We ran PBEsol on H4PbNCl3 (R3, no. 146) (shear strain of +2.25% between the [1-100] and [0001] directions) and found that its min. optical phonon freq. at Γ (imag. as negative) is 59.41 cm⁻¹, its direction-averaged optical dielectric constant is 3.640 and its orientationally averaged refractive index in the long-wavelength limit is 1.908.
We ran r2SCAN on L12 Rh3Ta and found that its density is 14.10 g/cm^3, its avg. NN distance rNN is 2.732 angstrom, its lattice constant a is 3.864 angstrom and its average of the 12 shortest interatomic distances from the Rh site is 2.732 angstrom. When Rh3Ta (Pm-3m) is measured, a = 3.86 Å (L1_2).
We ran SCAN on chalcopyrite GaAgSe2 and found that its formation enthalpy is -0.48 eV/atom. In the lab, it shows a formation enthalpy of -239.4 kJ/mol (298 K, EMF).
When ScZrCo4 (F-43m) is calculated with r2SCAN+rVV10, the mean atomic volume is 13.0 Å³ per atom.
When ordered YHf0.5Ti1.5Ir2 (C222, no. 21) is calculated with r2SCAN, the formation enthalpy is -0.90 eV/atom.
When InK4I3Br2 (C2/m, no. 12) is calculated with HSE06, the computed E_gap is 3.38 eV.
When CaTlNaS2 (C2/m, no. 12) is calculated with PBEsol, the min. optical phonon freq. at Γ (imag. as negative) is 19.06 cm⁻¹, the direction-averaged optical dielectric constant is 6.236 and the orientationally averaged refractive index in the long-wavelength limit is 2.497.
When AlCuMg (I4mm, no. 107) is calculated with HSE12s, the min. optical phonon freq. at Γ (imag. as negative) is 175.1 cm⁻¹.